Calculations on CdAlSbSe (R3m) with SevenNet-l3i5 (machine-learned potential) yield a bulk modulus of 43 GPa. Calculations on BaSr$_{3}$Cl$_{4}$I$_{4}$ (I4mm) (same cell size and shape as BaSr$_{3}$Cl$_{4}$Br$_{4}$) with SG4 yield an average high-frequency dielectric constant of 3.863, a n$_{∞}$ (orientational average) of 1.966 and a birefringence (n$_{e}$ − n$_{o}$) of -0.077. Calculations on La$_{6}$InSn$_{3}$ intermetallic (Pmm2) with PET-MAD-S 1.6 (machine-learned potential) yield a lowest optical-branch frequency at the BZ center (negative for an imaginary mode) of -32.18 cm-1. Calculations on SnGe$_{2}$SiO$_{8}$ (C2/m) with LDA yield a calculated electronic band gap of 2.12 eV. Calculations on the barium magnesium cadmium germanide Ba$_{2}$MgCd$_{3}$Ge$_{4}$ (C222) with PET-OMAD-S (machine-learned potential) yield a volume of 24.2 Å^3/atom. With SevenNet-0 (machine-learned potential), we obtain for the strontium zirconium niobium oxide Sr$_{2}$ZrNbO$_{6}$ (Pm) (same cell size and shape as Sr$_{2}$ZrTiO$_{6}$) (remark: without LO-TO splitting) a highest-frequency Γ mode without LO–TO splitting of 700 cm-1. With sX-LDA, we obtain for SnHfSSe3 (P3m1) a calculated direct band gap of 1.639 eV. Calculations on GeLi2S2Se2Zn (C2) with r2SCAN (remark: doubtful) yield a direction-averaged hole mass m$_{h}$ (harmonic mean) of 1.300 mₑ. Calculations on the beryllium zinc telluride Be$_{3}$Zn$_{2}$Te$_{5}$ (R3m) with MACE-MPA-0+D3(BJ) (machine-learned potential) yield a volume of 24.7 Å^3/atom. With MACE-MPA-0 (machine-learned potential), we obtain for MgSc$_{2}$SiO$_{6}$ (I4/m) a volume of 9.8 Å^3/atom. Calculations on CdZnHg2SeTe3 (Cm) with LDA (remark: doubtful: it includes the strain energy of another functional's geometry) yield an energy relative to the composition-weighted average of CdHg$_{3}$SeTe$_{3}$ and CdZn$_{3}$SeTe$_{3}$ in their R3m forms of 3.503 meV atom⁻¹. With PET-OMat-S (machine-learned potential), we obtain for ditantalum silicide (P6$_{3}$/mmc) a volume of 16.4 Å^3/atom. Calculations on TiTa2Ru (F-43m) (at 9 GPa) with PBEsol (remark: without LO-TO splitting) yield a highest-frequency Γ mode without LO–TO splitting of 274 cm-1. With PBEsol0+SOC, we obtain for Sr$_{2}$SnTe$_{3}$Se (Ama2) a calculated electronic band gap of 2.43 eV. With LAK, we obtain for Ni5SiAs (P4/mmm) a formation energy per atom of -0.26 eV atom⁻¹. Calculations on RhPt$_{4}$Al$_{5}$ intermetallic (P4/mmm) with HSE06 (remark: doubtful: it includes the strain energy of another functional's geometry) yield a formation energy per atom of -1.14 eV atom⁻¹. With SevenNet-0 (machine-learned potential), we obtain for the titanium molybdenum ruthenium nitride TiMo$_{2}$RuN$_{2}$ (Imm2) a volume of 12.0 Å^3/atom. Calculations on the tantalum niobium indium carbide TaNbInC (P$\bar{3}$m1) with MACE-MPA-0 (machine-learned potential) yield a volume of 16.1 Å^3/atom. Calculations on rubidium hydrogen selenide (P$\bar{1}$) with PBEsol (remark: doubtful) yield a cell parameter a of 4.626 angstrom and a length of lattice vector b of 5.306 angstrom. Calculations on ordered Mg$_{0.5}$Zn$_{0.5}$O (I4$_{1}$/amd) with rigid-ion Morse (force field) yield a volume of 9.3 Å^3/atom. Calculations on the zirconium tantalum niobium germanide ZrTaNb$_{2}$Ge$_{2}$ (P4mm) with HSE06 yield a volume of 17.6 Å^3/atom. With r2SCAN+rVV10, we obtain for NiAs-type titanium arsenide (P6$_{3}$/mmc) (pressure: 8 GPa) an electronic density of states near the Fermi level (within about 0.2 eV) of 0.710 states/eV per atom and an average Fermi velocity of 3.372 10⁵ m/s. Calculations on Na2CaMgAs2 (P-4m2) with PBEsol yield a formation energy per atom of -0.67 eV atom⁻¹. Calculations on copper selenophosphate (P$\bar{4}$3m) with LDA yield a formation energy per atom of -0.12 eV atom⁻¹. With r2SCAN, we obtain for Ba2Mn2FeCoP4 (C222) (at 9 GPa) a lowest optical-branch frequency at the BZ center (negative for an imaginary mode) of 110.9 cm-1. With PBEsol, we obtain for Ge$_{3}$C (R$\bar{3}$m) a theoretical density of 5.556 g/cm^3, a mean NN distance of 2.121 angstrom, a cell parameter a of 3.627 angstrom, a lattice constant c of 36.19 angstrom and a mean distance between the Ge site and its first-shell neighbors of 2.238 angstrom. Calculations on the scandium tin carbide Sc$_{6}$Sn$_{2}$C (P$\bar{3}$m1) with PBEsol (remark: without LO-TO splitting) yield a highest-frequency Γ mode without LO–TO splitting of 527 cm-1. Calculations on Bi$_{2}$InTeSe$_{3}$Cl (Cm) with PBEsol+D3 yield a formation energy per atom of -0.56 eV atom⁻¹. With HSE06, we obtain for germanium carbide (R3m) a calculated electronic band gap of 2.87 eV. With MS2, we obtain for ordered Hg$_{0.5}$Zn$_{0.5}$Te (P$\bar{4}$m2) ((001) in-plane biaxial strain of -3%) a calculated electronic band gap of 0.22 eV. With PBEsol+SOC, we obtain for TiCuZn intermetallic (P6$_{3}$/mmc) a calculated electronic band gap of 0.00 eV. Calculations on ordered BeS$_{0.5}$Se$_{0.5}$ (P$\bar{4}$m2) (pressure: 3 GPa) with SCAN yield a calculated direct band gap of 3.131 eV.